Simulation summary

Within HSEsol, Sn6Zn3Sr2 [Cmcm] is found to have a net moment of 0.00 μB per atom.
La4Pd3Sn4 [R3] was studied in r2SCAN, where its net moment equals 0.00 μB per atom.
LiSiB [P63mc] was studied in r2SCAN, where its net moment equals 0.00 μB per atom.
In the lab, Mn2VGa (Fm-3m) shows a saturation moment per atom of 0.47 μB (L21, at 4.2 or 5 K). Within r2SCAN, Mn2VGa [Fm-3m] is found to have a net moment of 1.11 μB per atom.
Within r2SCAN, Cu4Y3Ge4 [Immm] is found to have a net moment of 0.00 μB per atom.
NiLi5O4 [Aea2] was studied in r2SCAN+U, where its net moment equals 0.00 μB per atom.
rock-salt LaS was studied in r2SCAN, where its net moment equals 0.00 μB per atom.
Within r2SCAN, PdRhSb [P4/nmm] is found to have a net moment of 0.00 μB per atom.
Within HSE06, VTi2O4 [Cc] is found to have a net moment of 0.00 μB per atom.
Within r2SCAN+rVV10, chalcopyrite CuInS2 [I-42d] is found to have a net moment of 0.00 μB per atom.
Within r2SCAN, Mg6Fe23 [Fm-3m] is found to have a net moment of 2.00 μB per atom.
half-Heusler LiZnAs [F-43m] was studied in r2SCAN, where its net moment equals 0.00 μB per atom.